{"formula": "melt-quenched amorphous InGaZnO4 (quench rate 3 K/ps)", "case": "Zn atom (bonded to 4 O; 3.72 Å from the defect) at an O vacancy holding one H (charge -1; as H on metal; the missing O was bonded to 1 In, 1 Ga and 1 Zn; nearest metals In at 1.7 Å, Ga at 1.8 Å, Zn at 2.1 Å, Zn at 2.8 Å and Ga at 3.1 Å)", "xc": "r2SCAN meta-GGA", "remark": "not checked against measurements; a learned potential made the glass; metals trap two of the electrons, and in HSE06 such forms are almost never as stable as charge +1; without the cell's charged background, about 0.2 eV higher per unit of positive charge; with the core hole its sign may differ", "Zn 1s XPS binding energy shift (initial-state approximation) referenced to the mean of all Zn sites in the defect-free film [eV]": 0.21, "Zn 1s BE shift (initial state only, same atom, defective minus pristine) [eV]": 0.06}